According to LDA, CaGe3S4 [Pm, monoclinic] (+1.2% biaxial strain in the (010) plane) has a mean in-plane stress (negative in compression) of 0.958 GPa.
According to AM05, AgScSe2 [I-42d, tetragonal] has a harmonic average of the effective mass of holes over crystal directions of 1.201 m0.
At the HSE06+D3(BJ) level, SnTiSSe3 [P3m1, trigonal] shows a calculated minimum vertical band gap of 0.835 eV.
At the r2SCAN level, TaPd2 [Cmcm, orthorhombic] (+1.6% biaxial strain in the (001) plane) (remark: without LO-TO splitting) shows a top zone-centre optical mode of 208 1/cm.
According to PET-OMat-S (machine-learned potential), Sc2HfZnN [P4/mmm, tetragonal] has a polycrystalline shear modulus in the Voigt-Reuss-Hill approximation of 86.97 GPa, an aggregate Young's modulus Y (VRH) of 209.9 GPa, an elastic stiffness constant C11 of 233.1 GPa, an elastic stiffness constant C12 of 45.19 GPa, an elastic stiffness constant C13 of 58.93 GPa and an elastic stiffness constant C33 of 287.9 GPa.
At the PET-OMAD-S (machine-learned potential) level, antifluorite Na2Se shows a polycrystalline longitudinal elastic wave velocity v_l of 3.963 km s⁻¹, a polycrystalline shear wave velocity of 2.282 km s⁻¹ and a Debye temperature from elastic constants of 254.7 K.
At the rVV10 level, PbSb2Te4 [R-3m, rhombohedral] shows a calculated E_gap of 0.18 eV.
At the PBEsol level, K2YInO4 [P2/m, monoclinic] shows a volume of 15.1 Å³ per atom.
At the LAK level, NiCo3 [Pm-3m, cubic] shows a formation energy from the elements of -0.05 eV/atom.
At the PBEsol level, Sn3Te2I2 [C2/m, monoclinic] shows a maximum zone-centre phonon frequency ω_max of the modelled cell of 134.2 1/cm.
At the PBEsol level, Rb2AuBr [P4/mmm, tetragonal] shows a volume of 33.3 Å³ per atom.
According to HSE06, HgTlInSnI4 [Cm, monoclinic] (remark: doubtful) has a harmonic average of the effective mass of holes over crystal directions of 0.667 m0.
According to r2SCAN, SrPdAg4 [F-43m, cubic] has a calculated E_gap of 0.00 eV.
According to r2SCAN, Ba3SiO [Imma, orthorhombic] (at 3 GPa) has a longest O bond length in the first coordination shell of 2.692 Å and a ΔV/V_0 of -6.179 %.
At the HSE06 level, Ta3CrMo2 [P4/mmm, tetragonal] shows a formation energy from the elements of 0.03 eV/atom.
According to r2SCAN, NbV2C [Cmcm] has an electron-phonon coupling strength λ of 0.244 and an electron mean free path λ (300 K) of 8.822 nm.